Computed values

r2SCAN+U shifted to the HSE06 gap run on AgNiF3 (Pnma) finished: E_onset (direct absorption, α = 1/μm) = 4.69 eV, calculated energy difference ΔE (absorption onset minus band gap) = 0.80 eV, E_onset (direct absorption, α = 10/μm) = 6.86 eV, α_dir(589 nm) = 0.00 per μm, ideal solar cell efficiency for a 0.5 μm thick absorber with direct absorption only = 0.0 %
r2SCAN run on HfZrCo2 (P4/mmm) finished: interband contribution to ε2 at 3 eV = 19, interband contribution to ε2 at 5 eV = 13
r2SCAN run on Hf2AlSi (P21/m) finished: DOS at EF = 0.46 per eV per atom
r2SCAN run on CoRh2Al8 (Immm) finished: enthalpy of formation = -0.54 eV per atom
r2SCAN run on Ca4In3 (R-3) finished: EFG tensor eigenvalue Vzz for In = -10.8 ×10²¹ V/m², In quadrupolar asymmetry parameter ηQ = 0.36, absolute value of the nuclear quadrupole coupling constant of indium = 201 MHz, highest NQR transition frequency for In = 33.1 MHz
HSE06 run on Rb3CaCd2F9 (P-3m1) finished: calculated bandgap energy = 6.35 eV
r2SCAN+rVV10 run on Ho4RuBr5 (P42/nnm) finished: electron mass m* in the basal (ab) plane = 4.1 m₀, me* along c = 11 m₀
r2SCAN+rVV10 run on Na3AlTe3 (P21/c) finished: me* = 1.00 m₀